Calculations on orthorhombic lutetium oxyfluoride (Pnma) with r2SCAN+rVV10 yield a crystal density of 10.12 g/cm³, a ΔE vs. competing phases of 37 meV/atom and a cohesive energy Ec of 6.94 eV atom⁻¹. Calculations on triclinic CrLiBO3 (P-1) with r2SCAN+U yield a formation energy from the elements of -2.31 eV atom⁻¹. With DFT-HSE06, we obtain for Cu6NbVSe8 (P-42m) a theoretical Eg^dir of 2.10 eV. Calculations on cubic BiHo3N (Pm-3m) with DFT-r2SCAN yield a formation energy from the elements of -1.06 eV atom⁻¹. Calculations on Li2Mg3SnTe2 (R-3m) with DFT-r2SCAN yield a formation energy from the elements of -0.73 eV atom⁻¹. Calculations on monoclinic Cr7Se8 (C2/m) with DFT-PBE yield a crystal density of 5.86 g/cm³, a ΔE vs. competing phases of 62 meV/atom, a cohesive energy Ec of 3.73 eV atom⁻¹ and a DOS at EF of 0.51 per eV per atom. In the lab, it shows a density of 5.91 g/cm³ (monoclinic, X-ray density, X-ray diffraction). With r2SCAN+rVV10, we obtain for rhombohedral EuBa2O3 (R-3m) (remark: the magnetic order is undecided) a site magnetic moment (max.) of 6.60 μB, a spontaneous magnetization of 0.00 T, a spin polarization ratio at the Fermi energy (absolute value) of 0.0 % and a FM stabilisation energy against the most favourable competing order of -2 meV per magnetic atom. With DFT-r2SCAN, we obtain for FeGa2 (P42/mmc) a formation energy from the elements of -0.06 eV atom⁻¹. With G0W0 from r2SCAN (with r2SCAN's spin-orbit coupling added), we obtain for SrBiO2Cl (P21/m) a theoretical G0W0+SOC direct band gap of 5.50 eV and a theoretical Eg,dir − Eg (G0W0+SOC) of 0.34 eV. Calculations on monoclinic CoBeNa2O4 (Pc) with DFT-r2SCAN yield a theoretical Eg^dir of 1.44 eV. Calculations on Li5Fe3Si2O10 (P1) with r2SCAN+U yield a site magnetic moment (max.) of 3.86 μB, a spontaneous magnetization of 0.34 T and a FM stabilisation energy against the most favourable competing order of -62 meV per magnetic atom. Calculations on rhombohedral Mo2VB6 (R-3m) with DFT-r2SCAN yield a magnetization M of 0.00 μ_B/atom. Calculations on orthorhombic sodium periodate (P21212) with DFT-r2SCAN yield a formation energy from the elements of -0.57 eV atom⁻¹. Experiment gives NaIO4 (I41/a) a formation enthalpy of -0.7416 eV/atom (298.15 K). Calculations on triclinic K5As2O4N9 (P1) with DFT (LDA) yield a theoretical Eg^dir of 3.85 eV. Calculations on LaB3O6 (R3) (no spin) with DFT-PBE yield a crystal density of 4.97 g/cm³ and a cohesive energy Ec of 6.89 eV atom⁻¹. Experiment gives LaB3O6 (monoclinic, C2/c) a density of 4.18 g/cm³ (single crystal). With DFT-PBEsol, we obtain for monoclinic W2VNaO8 (P2) a site magnetic moment (max.) of 1.30 μB, a spontaneous magnetization of 0.17 T, a spin polarization ratio at the Fermi energy (absolute value) of 100 % and a FM stabilisation energy against the most favourable competing order of 12 meV per magnetic atom. Calculations on tetragonal Al4IrBaSi2 (P4/mmm) with DFT-PBE yield a magnetization M of 0.00 μ_B/atom. With r2SCAN+rVV10, we obtain for Zr2N2Te (I4/mmm) a magnetization M of 0.00 μ_B/atom. With DFT-r2SCAN, we obtain for TlTaSe3 (Pnma) a formation energy from the elements of -0.78 eV atom⁻¹. Calculations on orthorhombic NiKBr3 (Pnma) with a test of r2SCAN+U+rVV10's magnetic order (no splitting calculated) yield a HSE06 mean altermagnetic band splitting of 0.000 eV. With DFT-PBE, we obtain for tetragonal RhBaSF (P4/nmm) (without spin polarization) an atomic volume of 20.2 A^3/atom. Calculations on hexagonal Sn2Ni3Sm (P6/mmm) with DFT-PBE yield a crystal density of 8.62 g/cm³, a ΔE vs. competing phases of 113 meV/atom and a DOS at EF of 0.75 per eV per atom. Calculations on KMnO2 (Pmn21) with r2SCAN+U+rVV10 yield a crystal density of 3.98 g/cm³. Calculations on orthorhombic Pt5Hf2Sc2Np (Cmcm) with DFT-r2SCAN yield an atomic volume of 19.4 A^3/atom.